Calculated properties

At the PET-MAD-S 1.6 (machine-learned potential) level, hexagonal zinc sulphide (P63/mmc) shows a ΔE relative to P63mc (form 1) of 326.3 meV/atom.

According to LDA, 4H-silicon carbide (P63mc) (initial structure: P63mc, variant 2) has a ΔE relative to P63mc (form 1) of -0.16 meV/atom.